Formula; Space group; Case; Theory; Remark; Result
TiPtSi2; -; (010) film, about 13 Å thick (on the ordered crystal's own axes); DFT (PBE); -; "lattice constant a 3.071 angstrom; lattice parameter b 5.982 angstrom; ⟨d_NN⟩ 2.491 angstrom; thickness t measured between outermost atomic centres 11.80 angstrom"
Ti₅CP₄; C2/m; neutral Va_P center (site 1 of 2), pure-element reservoirs, 30-atom supercell; DFT (PBE); doubtful: it includes the strain energy of another functional's geometry; E_form 1.50 eV